We ran HSE on substitutional As paired with Cl in an interstitial position in c-Si (in its lowest form at each charge) (remark: the pair may not be bound; it may have changed its form) and found that its transition level above the valence band top at -2% biaxial strain in the (001) plane in the most favourable orientation (+2/0) is 0.318 eV.